* SnInAsSe in P3m1: TASK calculated band gap 0.82 eV
* Sr2Zn2In2Cd3Ga in C2: DFT (PBEsol) calculated band gap 0.00 eV
* monoclinic As4 Ca2 In2 Sr1 in C2/m: WC calculated band gap 0.37 eV
* trigonal Hg5 Mg1 S2 Te4 in P3m1: DFT-LDA calculated band gap 0.00 eV